With GGA-PBEsol, we obtain for body-centered cubic molybdenum (remark: not checked against measurements) a (ħω_p)² of 78.0 eV².
Calculations on MoPt [Pmma] with r2SCAN meta-GGA (remark: not checked against measurements) yield a (ħω_p,a)² of 28.7 eV², a square of the intraband plasma energy along the b axis of 40.9 eV² and a c-axis Drude plasma energy squared of 12.8 eV².
Calculations on ZrP [Fm-3m] with r2SCAN meta-GGA (remark: not checked against measurements) yield a (ħω_p)² of 44.7 eV².
Calculations on MgIn3 [Pm-3m, no. 221] with GGA-PBEsol (remark: not checked against measurements) yield a (ħω_p)² of 75.7 eV².
Calculations on Sc2RuIn [P4/mmm, no. 123] with r2SCAN+SOC (remark: not checked against measurements) yield a (ħω_p,a)² of 13.4 eV² and a c-axis Drude plasma energy squared of 28.1 eV².
Calculations on δ-Ni2Al3 [P-3m1] with r2SCAN meta-GGA (remark: not checked against measurements) yield a (ħω_p,a)² of 33.1 eV² and a c-axis Drude plasma energy squared of 20.0 eV².
Calculations on Au2TiAl [Fm-3m, no. 225] with RPBE (remark: not checked against measurements; the lattice has imaginary phonons at 295 K in one or more functionals) yield a (ħω_p)² of 19.0 eV².
Calculations on YNi4Si [Cmmm] (with the a axis shorter than b) with r2SCAN meta-GGA (remark: not checked against measurements) yield a (ħω_p,a)² of 14.8 eV², a square of the intraband plasma energy along the b axis of 25.6 eV² and a c-axis Drude plasma energy squared of 18.7 eV².
With RPBE, we obtain for AgAuZn2 [Fm-3m] (remark: not checked against measurements) a (ħω_p)² of 78.1 eV².
With r2SCAN+SOC, we obtain for ZrAu3 [Pmmn] (with the a axis shorter than b) (remark: not checked against measurements) a (ħω_p,a)² of 14.2 eV², a square of the intraband plasma energy along the b axis of 24.5 eV² and a c-axis Drude plasma energy squared of 12.3 eV².
With r2SCAN meta-GGA, we obtain for ScOs2 [P6_3/mmc, no. 194] (remark: not checked against measurements) a (ħω_p,a)² of 10.1 eV² and a c-axis Drude plasma energy squared of 30.6 eV².
With r2SCAN meta-GGA, we obtain for CaZn5 [P6/mmm, no. 191] (remark: not checked against measurements) a (ħω_p,a)² of 35.8 eV² and a c-axis Drude plasma energy squared of 47.3 eV².